Calculated properties

Q: What does transition-state theory with Eckart tunneling on r²SCAN-D4//ωB97X-D3(BJ) give for the gas-phase ligand exchange Cu(P(CH3)3)Cp + Al(CH3)3 → Cu(P(CH3)3)(CH3) + Al(CH3)2Cp (remark: not checked against measurements; in ωB97M-V at 300 °C it's limited by the products' separation, so only an upper bound; overstated, as the saddle lies below the reactants)?
A: The log10 of the high-pressure-limit rate constant (cm³ molecule⁻¹ s⁻¹) at 100 °C is -18.7, the log10 of the high-pressure-limit rate constant (cm³ molecule⁻¹ s⁻¹) at 200 °C is -16.7, the log10 of the high-pressure-limit rate constant (cm³ molecule⁻¹ s⁻¹) at 300 °C is -15.4 and the log10 of the high-pressure-limit rate constant (cm³ molecule⁻¹ s⁻¹) at 400 °C is -14.6.

Task: estimate the transition-state theory with Eckart tunneling on ωB97M-V//ωB97X-D3(BJ) result for the protolytic elimination of CH4 from W(CH3)6 + HCOOH to form W(HCOO)(CH3)5 in the gas phase (remark: this method missed its lab check on rates).
Answer: log10 of the high-pressure-limit rate constant (cm³ molecule⁻¹ s⁻¹) at 100 °C -18.3, log10 of the high-pressure-limit rate constant (cm³ molecule⁻¹ s⁻¹) at 200 °C -17.9, log10 of the high-pressure-limit rate constant (cm³ molecule⁻¹ s⁻¹) at 300 °C -17.6 and log10 of the high-pressure-limit rate constant (cm³ molecule⁻¹ s⁻¹) at 400 °C -17.3